Q: What does rigid-ion Morse (force field) give for SrCa₂O₃ (P-3m1, No. 164)?
A: The elastic constant C44 is 76.61 GPa, the Poisson's ratio (Hill average) is 0.269, the longitudinal speed of sound in a polycrystal is 6.605 km/s, the transverse speed of sound in a polycrystal is 3.714 km/s and the elastic Debye temperature is 502.9 K.

Q: What does PET-OMAD-S (machine-learned potential) give for Ta₂NbSi₂ (P4/mbm, No. 127)?
A: The elastic constant C44 is 120.3 GPa, the Poisson's ratio (Hill average) is 0.264, the longitudinal speed of sound in a polycrystal is 5.546 km/s, the transverse speed of sound in a polycrystal is 3.140 km/s and the elastic Debye temperature is 416.9 K.

Q: What does SevenNet-l3i5 (machine-learned potential) give for HfMoSi₂C₄ (P3m1, No. 156) (remark: doubtful: the cell is unstable against strain in DFT)?
A: The elastic constant C44 is 31.88 GPa, the Poisson's ratio (Hill average) is 0.353, the longitudinal speed of sound in a polycrystal is 6.524 km/s, the transverse speed of sound in a polycrystal is 3.113 km/s and the elastic Debye temperature is 446.3 K.

Task: estimate the PET-OMAD-S+D3(BJ) (machine-learned potential) result for Ga₂AlNP₂ (I-4m2, No. 119).
Answer: elastic constant C44 66.22 GPa, Poisson's ratio (Hill average) 0.298, Vickers hardness (empirical estimate) 7.690 GPa, longitudinal speed of sound in a polycrystal 6.605 km/s, transverse speed of sound in a polycrystal 3.543 km/s and elastic Debye temperature 462.4 K

Task: estimate the PET-OMAD-S (machine-learned potential) result for HfNb₃V₂N₆ (P3m1, No. 156).
Answer: elastic constant C44 144.0 GPa, Poisson's ratio (Hill average) 0.271, longitudinal speed of sound in a polycrystal 7.499 km/s, transverse speed of sound in a polycrystal 4.203 km/s and elastic Debye temperature 648.4 K

Q: What does PET-OMAD-S (machine-learned potential) give for V4GeSiN2 (P-6m2)?
A: The elastic constant C44 is 122.6 GPa, the Poisson's ratio (Hill average) is 0.284, the longitudinal speed of sound in a polycrystal is 7.155 km/s, the transverse speed of sound in a polycrystal is 3.927 km/s and the elastic Debye temperature is 583.6 K.

Task: estimate the MACE-MPA-0+D3(BJ) (machine-learned potential) result for SrCd₂TeO₆ (R-3, No. 148).
Answer: elastic constant C44 50.31 GPa, Poisson's ratio (Hill average) 0.292, longitudinal speed of sound in a polycrystal 5.293 km/s, transverse speed of sound in a polycrystal 2.867 km/s and elastic Debye temperature 393.6 K

Task: estimate the HSE06 result for ZrPtGe (F-43m, No. 216).
Answer: elastic constant C44 86.91 GPa, Poisson's ratio (Hill average) 0.309, longitudinal speed of sound in a polycrystal 5.037 km/s, transverse speed of sound in a polycrystal 2.648 km/s and elastic Debye temperature 327.9 K

Q: What does PBEsol give for TiIrZnAl (F-43m)?
A: The elastic constant C44 is 119.6 GPa and the Poisson's ratio (Hill average) is 0.373.

Q: What does Stillinger-Weber (force field) give for ordered Cd₀.₇₅Zn₀.₂₅Se₀.₅Te₀.₅ (R3m, No. 160)?
A: The elastic constant C44 is 21.99 GPa, the Poisson's ratio (Hill average) is 0.290, the longitudinal speed of sound in a polycrystal is 3.763 km/s, the transverse speed of sound in a polycrystal is 2.048 km/s and the elastic Debye temperature is 220.5 K.

Q: What does HSE06+D3(BJ) give for ordered SnSe₁.₅Te₀.₅ (P3m1, No. 156)?
A: The elastic constant C44 is 12.98 GPa and the Poisson's ratio (Hill average) is 0.273.

Task: estimate the PBEsol result for RbAg₅ (P6/mmm, No. 191).
Answer: elastic constant C44 30.44 GPa, Drude plasma energy (mean over directions) 5.202 eV, Drude plasma energy (in the basal plane) 4.682 eV, Drude plasma energy (along c) 6.110 eV, resistivity times mean free path, ρλ (mean over directions) 17.88 10⁻¹⁶ Ω m² and resistivity times mean free path, ρλ (in the basal plane) 21.15 10⁻¹⁶ Ω m²